DFT results

With rev-vdW-DF2, we obtain for Si(CH$_{3}$)$_{2}$/Ir(111) a closest Si(ads)–Ir(surf) contact of 2.39 Å, a C-H bond length of the adsorbed species of 1.10 Å and a C-Si bond length of the adsorbed species of 1.89 Å.